First-principles data

HSE06@PBE gives Ga4TeSeS2 (space group P3m1) a calculated smallest direct gap of 1.047 eV.

PBE+D3(BJ) predicts that Bi1 Sb1 Se1 Te2 (space group R3m) (biaxially strained by +1.5% in the (0001) plane, cell otherwise fixed) has a strain energy Es of 4.212 meV per atom and an average in-plane stress (tensile positive) of 1.433 GPa.

PBE0@PBE gives a two-dimensional structure of lead chloride (PbCl2) a calculated smallest direct gap of 5.439 eV.

r²SCAN gives scandium tantalate (ScTaO4) (space group I-4m2) (-1.5% axial strain in the [100] direction) (remark: doubtful) a CBM effective mass of 0.52 m_e.